Crystal; Symmetry; System; Theory; Remark; Result
unmodified aluminum (111); -; ordered monolayer of the amine C18H39N (R-NH2 → RNH2*, R = octadecyl), grafting density 3.63 molecules/nm², 1 per simulation cell; BEEF-vdW on rev-vdW-DF2 geometries; "this kind of calculation missed its lab check; such changes were mostly too negative; a thicker slab binds a little more weakly"; work function shift ΔΦ on coating -2.41 eV
amorphous indium gallium zinc oxide with an atomic ratio of In:Ga:Zn = 1:4:1; -; "O atom (bonded to 3 Ga; to 1 In and 2 Ga without the defect; 2.43 Å from the defect) at interstitial H (charge -1; as a hydroxyl; nearest metals Ga at 2.4 Å, Ga at 2.7 Å, In at 2.8 Å, In at 3.0 Å and Ga at 3.1 Å)"; HSE06 on r2SCAN geometries; "such values missed their lab check; a learned potential made the glass; metals trap two of the electrons, and in HSE06 such forms are almost never as stable as charge +1"; ¹⁷O QCC (C_Q) 2.52 MHz
the aqueous cleavage of the Si-O bond of Si(OSiH3)(OH)2-OSiH3 (a cluster model of SiO2) by HF2⁻; -; 2 further explicit waters, etchant at 1 mol/L, associative path; LC-ωPBE-D3(BJ)/SMD//B3LYP-D4; "this method missed its lab check; in ωB97M-V/SMD it lies below a neighboring minimum, so is no barrier from that side"; ΔG of TS2 vs. separated reactants (H transfer, 25 °C) 38.2 kJ/mol
one adsorbed Au atom on a (111)-oriented Rh substrate compressed by 1.5% along both in-plane directions; -; -; PBEsol; the same calculation in r2SCAN+rVV10 missed its lab check on metal adatoms; adsorption energy relative to the free atom (negative = bound) -3.321 eV
clean (10-10) surface of wurtzite ZnO; -; "Si atom (in H2ISi; bonded to 2 H and I, and to O of the surface) of reacted SiH2I2 (split into H2ISi (on O and Zn) and I (on Zn)), θ = 0.75 nm⁻²"; HSE06 ΔSCF on r2SCAN+rVV10 geometries; "not checked against measurements; other products may be lower"; Si 2p3/2 core-electron binding energy shift (ΔCEBE) from Si attached to 2 H and 2 I in an isolated SiH2I2 molecule -0.94 eV
clean (100) facet of MgO; -; ordered monolayer of the thiol C8H18S (R-SH → RS* + H*, R = octyl, H* on a surface anion), grafting density 3.79 molecules/nm², 1 per simulation cell; optB88-vdW on rev-vdW-DF2 geometries; "this kind of calculation missed its lab check; such changes were mostly too negative; protons moved, so the layer isn't quite the equation's product"; coating-induced work function change Δφ from the vacuum level shift under flat-band conditions -0.97 eV
zinc-blende GaAs; F-43m; Ir on Ga's site, charge 0, spin 1, about Cs symmetry, nucleus: As with 1 Ir at 2.40 Å and 3 Ga at 2.45 to 2.49 Å, 2.4 Å from the atom with the most spin, mean of 2 alike; r2SCAN on HSE06 geometries; the ground state is unsure; "quadrupole coupling constant e²qQ/h of ⁷⁵As 25.3 MHz; spin-up minus spin-down electron count in the atom's Voronoi cell 0.127 electrons"
V (vanadium); #229; under [100] uniaxial tensile stress; r²SCAN; past the first instability in r2SCAN; separation of the neighboring vanadium atoms pulled apart most under tensile loading to 20% strain 3.579 Å
Ge(100)-(2×1), with one OH and one H on each dimer, and every OH on the same side of the row; -; O atom (bonded to 2 Ge of the surface) of reacted N2O (split into N2 (with no bond to the surface) and O (on Ge)), coverage 0.78 per nm²; PBEsol ΔSCF on r2SCAN+rVV10 geometries; other products may be lower; O 1s binding energy (referenced to the vacuum level of the adsorbate-free surface, calibrated to one measured line) 534.97 eV
a 3-atom Al cluster on α-cristobalite SiO2(101) with 2.4 OSiMe3 and 2.4 OH per nm²; -; unreacted with the surface; PBEsol; "the same calculation in r2SCAN+rVV10 missed its lab check; may include a change of the surface itself; an atom lies within the surface; rests on an intact structure that is metastable against reacting with the surface; the flat form isn't level"; ΔE(upright or heaped − flat-lying) -0.18 eV
GaN(0001), with three F for every four top Ga atoms, after replacing 3.8 N per nm² by 3 F each; -; reaction N(surface) + 3 HF(g) → 3 F(surface) + NH3(g), 1.05 nm² cell; r2SCAN+rVV10; "not checked against measurements; a rebuilt layer, which a real surface needn't reach; the polar slab has an unscreened field"; "mean ΔE_rxn from zero up to this coverage -2.95 eV; avg. reaction energy, initial coverage 2.9 nm⁻², final coverage as stated -2.62 eV"
polar o-phase (Pca21) Hf0.5Zr0.5O2 (001) layer between two grounded Si-terminated CoSi2 (001) contacts; -; 8 cation planes thick, ordered alloy, fluorite-type CoSi2 strained to fit the film, abrupt single-domain model, polarization counted from cubic fluorite, with 1/2 H added for each outermost cation at its top interface, polarized away from the top interface; RPBE on r2SCAN+rVV10 geometries; "not checked against measurements; the electrode is strained by up to 5.1%"; Φn(top interface) − Φn(stoichiometric top interface) -0.16 eV
adsorbed cyclo-C(CH3)N(CH3)SiHN(CH3) on the (111) surface of nickel; -; -; optB88-vdW//rev-vdW-DF2; "the same calculation in rev-vdW-DF2 missed its lab check; some starts fell apart, so it may be short-lived"; formation energy w.r.t. CH4(g) + NH3(g) + SiH4(g) + H2(g) 2.38 eV
gas-phase oxidative addition Mo(CH2CHCH2)Cp(CO) + CH4 → MoH(CH2CHCH2)(CH3)Cp(CO); -; -; ωB97X-D3(BJ); the path may end in a higher isomer of the product; "molar reaction entropy ΔrS at T = 298 K and p = 1 bar -157.3 J/(mol K); zero-point energy correction to the reaction enthalpy 7.2 kJ/mol"
a-InGaZnO4; -; "O atom (neighbours Ga at 1.84 Å (which has 4 O), Ga at 1.90 Å (4 O), In at 2.24 Å (4 O); 3.72 Å from the defect) at an O vacancy holding one H (charge 0; as H on metal; the missing O was bonded to 3 In and 1 Zn; nearest metals Zn at 1.8 Å, In at 1.9 Å, In at 2.3 Å, In at 2.3 Å and Ga at 3.5 Å)"; HSE06 on r2SCAN geometries; "not checked against measurements; a learned potential made the glass; it may ionize in a larger cell; this form is never the stable one in HSE06"; "¹⁷O isotropic hyperfine coupling constant -64.6 MHz; principal value of A(¹⁷O) with the smallest magnitude -58.3 MHz; principal value of A(¹⁷O) with the second-largest magnitude -58.4 MHz; ¹⁷O hyperfine coupling Azz (largest-magnitude principal value) -77.0 MHz"
amorphous In-Ga-Zn oxide (In:Ga:Zn = 3:2:1); -; "O atom (bonded to 3 In and 1 Zn; 3.35 Å from the defect) at an O vacancy (charge 0; the missing O was bonded to 1 In and 2 Ga; nearest metals Ga at 1.5 Å, In at 1.9 Å, Ga at 2.2 Å, Ga at 3.4 Å and Ga at 3.5 Å)"; HSE06 on r2SCAN geometries; "such values missed their lab check; a learned potential made the glass"; ¹⁷O QCC (C_Q) -2.42 MHz
Zr in place of one Ta atom 0.6 Å below the N-terminated ε-TaN(10-11) surface; -; -; rev-vdW-DF2; this method missed its lab check on pure metals; "ΔE_sub (Zr from Zr(s), Ta to Ta(s)) -1.50 eV; segregation energy relative to the equivalent site 3.7 Å below the surface (negative if this site is favored) -0.40 eV"
amorphous In-Ga oxide (In:Ga = 1:2); -; "O atom (bonded to 2 In and 1 Ga; 3.13 Å from the defect) at interstitial H (charge -1; as H on metal; nearest metals In at 1.9 Å, In at 2.0 Å, Ga at 3.2 Å, Ga at 3.2 Å and In at 3.5 Å)"; HSE06 on r2SCAN geometries; "such values missed their lab check; a learned potential made the glass; usually not the lowest form at this charge; includes a lasting rearrangement of the glass"; ¹⁷O QCC (C_Q) 5.94 MHz
surface reaction TaI5_ad → TaI4_ad + I_ad on Si-terminated TaSi2(10-12) in the presence of 7.9 coadsorbed Cl per nm²; -; 1.53 nm² surface supercell; rev-vdW-DF2; "this method missed its lab check on clean surfaces' barriers; the surface itself rearranges; counts from the reactant's rearranged layer; the top may be too high, as its layer is in a higher form than the reactant's; may include a further rebuilding of the surface; the clean surface was searched harder than the layer; only an estimate, as no saddle converged; it binds differently on the clean surface; the clean surface's value is doubtful"; change in transition-state energy from the clean surface, with both energies relative to the gas 2.94 eV
Si-terminated ZrSi2(021) surface with one Si atom at 5.3 Å depth replaced by H; -; axes c < a < b, H sits at the side of the vacancy, whose formation is included; RPBE on rescaled rev-vdW-DF2 geometries; the same calculation in rev-vdW-DF2 missed its lab check on pure metals; substitution energy of H for Si, H from gaseous ½ H2, Si returned to solid Si 2.16 eV
a single Cr adatom on Cu(100); -; -; PBEsol; the same calculation in r2SCAN+rVV10 missed its lab check on metal adatoms; adsorption energy relative to the free atom (negative = bound) -2.674 eV
the gas-phase oxidative addition Pt(CH3)2 + HBr → PtH(CH3)2Br; -; -; r2SCAN-D4//ωB97X-D3(BJ); "the same calculation in ωB97M-V missed its lab check on transition metals' reaction enthalpies; the path may end in a higher isomer of the product"; molar reaction enthalpy ΔrH at T = 298 K -128.3 kJ/mol
reactant complex of the gas-phase protolysis TiCpCl3 + HCOOH → Ti(HCOO)Cl3 + CpH; -; total electron spin 0; ωB97M-V//ωB97X-D3(BJ); not checked against measurements; enthalpy relative to the separated reactants at 298 K -30.7 kJ/mol
monoclinic hafnia; #14; Nb_Hf-H_i pair, overall spin moment 1 μB when the defect charge is +1, 0 μB when it is 0, metastable arrangement when it is +1; DD-r2SCAN; "a lower electronic state was found; one vibration describes it poorly; the host also self-traps holes; such values missed their lab check"; luminescence band width at 0 K for capture of a hole by the defect with charge 0 0.55 eV
NH2/NH-terminated β-Si3N4(0001) with 6.0 NH2 nm⁻² and 6.0 NH nm⁻²; -; "Ta atom (in C12H29N3Ta; bonded to 3 N, and to N of the surface) of the adsorbed product of the step N-H* + Ta(NtBu)(NEt2)3 → N-Ta(NtBu)(NEt2)2* + HNEt2, θ = 0.67 nm⁻²"; PBEsol ΔSCF on r2SCAN+rVV10 geometries; "not checked against measurements; the product may have lower forms; less sure for a transition metal in a compound"; core-level Ta 4f7/2 binding-energy shift (relative to Ta bonded to 4 N in gaseous Ta(NtBu)(NEt2)3) -0.60 eV
CoSi2/Ga0.67Sc0.33N/CoSi2 stack in short circuit ((0001)-oriented wurtzite film, Si-terminated (111) electrodes); -; 8 cation planes, ordered alloy, rarer cation in zigzag chains, CoSi2 (fluorite structure) strained to fit, abrupt single-domain slab; LDA on r2SCAN+rVV10 geometries; not checked against measurements; E⊥ in the film (normal to the film plane, negative if opposing P) 3.0 MV/cm
IrSi; Pnma; interstitial Br, another low site, Br takes a site of Si and pushes that atom out, Br next to 6 Ir and 2 Si, host Si displaced off the lattice sites, 0.14 Å from the nearest ideal Si site; PBEsol on rescaled r2SCAN geometries; "not checked against measurements; the lowest interstitial has a host atom off its site, which may take a high barrier to reach; the small cell strains the interstitial, raising its energy"; energy relative to the most stable r2SCAN site (Br with 6 Ir and 3 Si neighbors, host Si displaced off the lattice sites) excluding zero-point energy -0.04 eV
amorphous ternary oxide containing indium and zinc in a mole ratio of 1 to 3; -; "O atom (bonded to 1 In and 3 Zn; 3.89 Å from the defect) at interstitial H (charge +1; as a hydroxyl; nearest metals Zn at 2.2 Å, Zn at 2.3 Å, Zn at 2.5 Å, Zn at 2.7 Å and Zn at 2.7 Å)"; HSE06 on r2SCAN geometries; "such values missed their lab check; a learned potential made the glass"; ¹⁷O QCC (C_Q) -2.19 MHz
an extra Ir atom in amorphous SrTiO3; -; charge +2, Fermi level at mid-gap, mean over cells' lowest sites; r2SCAN+rVV10 on r2SCAN geometries; "not checked against measurements; a learned potential made the glass"; "dissolution energy relative to bulk Ir 2.34 eV; insertion energy relative to an isolated Ir atom -5.23 eV"
MgZn7Se8; #216; point defect Ir_Mg, ordered alloy; HSE06; -; "r_min(Ir–Se), charge state q = -1 2.43 Å; off-center displacement of Ir (charge state -1) 0.30 Å"
baddeleyite (zirconium dioxide); -; Ta_Zr-Y_Zr pair, charge +1, spin 1/2, about C1 symmetry, nucleus: Zr with 7 O at 2.03 to 2.34 Å, 2.17 Å from the atom with the most spin; r2SCAN on HSE06 geometries; -; "e²qQ/h (⁹¹Zr) 22.2 MHz; spin-up minus spin-down electron count in the atom's Voronoi cell -0.016 electrons"
amorphous indium gallium zinc oxide with an atomic ratio of In:Ga:Zn = 2:1:3; -; "Zn atom (neighbours O at 1.88, 1.99, 2.00 and 2.03 Å; nearest metal Zn at 2.76 Å), defect-free quenched configuration #5"; r2SCAN ΔSCF; "not checked against measurements; a learned potential made the glass"; EB(Zn 2p) − ⟨EB(Zn 2p, defect-free film)⟩ -0.20 eV